Simulation summary

BN [F-43m], boron monovacancy complexed with carbon incorporated on the boron sublattice, charge -1, spin 1/2, about Cs symmetry, nucleus: N with 3 B at 1.51 to 1.52 Å, with the most spin by HSE -> p-projected spin magnetization within the atom's PAW sphere 0.470 electrons
Mo3Si [Pm-3n], manganese incorporated on the molybdenum sublattice by optB86b-vdW on r²SCAN geometries (remark: not checked against measurements) -> heat of solution of manganese (references: bulk Mn and bulk Mo) 0.50 eV
the reaction 1/3 [CuCl]3(g) + 1/2 SiH4(g) → Cu(s) + 1/2 SiCl2(g) + H2(g) by r²SCAN+rVV10//rev-vdW-DF2 (remark: this method missed its lab check, putting depositions too far uphill) -> reaction energy without zero-point or thermal corrections -0.30 eV, Gibbs free energy of reaction at 200 °C and 1 bar partial pressure of each gas -0.70 eV, Gibbs free energy of reaction at 300 °C and 1 bar partial pressure of each gas -0.77 eV, Gibbs free energy of reaction at 400 °C and 1 bar partial pressure of each gas -0.85 eV
H-covered Ge(111) with one adatom bound to each topmost Ge, etch step (*Ge)SiHCl2 + HF(g) → *GeH + SiHCl2F(g) (HF breaking the last Si-Ge back bond), 1.25 nm² surface cell by transition-state theory on HSE06-D3(BJ)//r²SCAN+rVV10 with a ωB97M-V cluster correction (remark: r2SCAN+rVV10 missed its lab check on barriers) -> log10(r/s⁻¹) for barrier crossing per vacant site from the gas at 1 Torr and 25 °C -21.5, log10(r/s⁻¹) for barrier crossing per vacant site from the gas at 1 Torr and 250 °C -11.1, log10(r/s⁻¹) for barrier crossing per vacant site from the gas at 1 Torr and 600 °C -5.5, common logarithm of the rate coefficient in s⁻¹ for crossing the barrier from the adsorbed state at 25 °C -15.1, common logarithm of the rate coefficient in s⁻¹ for crossing the barrier from the adsorbed state at 250 °C -3.7
OsAl [Pm-3m], rhenium diffusion by exchange with a vacancy, occupying the Al lattice site, associated with a missing Al atom by optB86b-vdW on r²SCAN geometries (remark: not checked against measurements; activation energies built on it missed their lab check) -> migration energy for three-dimensional diffusion 5.11 eV, highest transition-state energy among the impurity hops, referenced to the ground-state impurity–vacancy complex 5.11 eV
reaction Ir(MeCp)(chd)* → Ir(MeCp)* + chd* on Ir(211) precovered with 7.7 O per nm², 1.82 nm² cell, chd: 1,3-cyclohexadiene by r²SCAN+rVV10//rev-vdW-DF2 (remark: the same calculation in rev-vdW-DF2 missed its lab check on clean surfaces' barriers; the barrier may be far too high, as the path may not begin at the reactant's lowest pose; DFT didn't follow the whole path; it binds differently on the clean surface; the clean surface's value is doubtful) -> transition-state destabilization relative to the clean surface, both energies referenced to the gas (positive = less stable) 3.32 eV
amorphous In-Ga-O with In:Ga = 1:2, In atom (with a share of the trapped electrons; neighbours O at 2.14, 2.15, 2.18 and 2.32 Å; nearest metal Ga at 2.68 Å; 4.67 Å from the defect) at an O vacancy holding one H (charge -1; as H on metal; the missing O was bonded to 3 Ga; nearest metals Ga at 2.0 Å, Ga at 2.0 Å, Ga at 2.6 Å, In at 3.2 Å and Ga at 3.3 Å) by LAK ΔSCF on r²SCAN geometries (remark: not checked against measurements; a learned potential made the glass; metals trap two of the electrons, and in HSE06 such forms are almost never as stable as charge +1; without the cell's charged background, about 0.2 eV higher per unit of positive charge) -> In 3d BE shift vs. mean In BE of the defect-free film -0.69 eV
slab of Si0.5Ge0.5(100) with OH and H bonded to the Si and Ge atoms of each dimer, respectively, on alternating sides of the row, etch step (*GeH)(*Si)2Si(OH) + H2O(g) + H2O(g) → (*Si)2Si(OH)2 + *GeH2 + H2O(g) (H2O breaking the Si-Ge dimer bond, with a second H2O as the proton's relay), reactant geometry at Si: r(Si–O) = 1.66, r(Si–Si) = 2.35 and 2.36, r(Si–Ge) = 2.47 Å, scissile bond 2.47 Å, A_cell = 1.22 nm² by RPBE//r²SCAN+rVV10 (remark: r2SCAN+rVV10 missed its lab check on barriers; one random arrangement of the alloy) -> energy barrier from the adsorbed reactants to the transition state 1.41 eV, ΔE‡ measured from the separated reactants 0.85 eV, transition-state energy relative to the adsorbed products 1.24 eV